First-principles data

amorphous HfO2 with 6.7×10¹⁴ OH/cm², reaction O-H* + HfCp(NMe2)3 → O-Hf(C5H5)(NMe2)2* + HNMe2 (HfCp(NMe2)3 = (cyclopentadienyl)tris(dimethylamido)hafnium) at a full inhibitor layer of octylphosphonic acid (bound by OctPO3H2 + OH* → PC8H17O3* + H* + H2O; 5.0 per nm²), 1.19 nm² cell, gas at 10 Pa / transition-state theory on HSE06-D3(BJ)//r2SCAN+rVV10 (remark: not checked against measurements; a structure isn't fully relaxed; from a constrained structure, not a true saddle; one patch of a glass that a learned potential made; the reference layer relaxed to a lower form; with estimated vibrations) / log10 of the rate constant of the reaction from the adsorbed state in s⁻¹ (250 °C) -165.8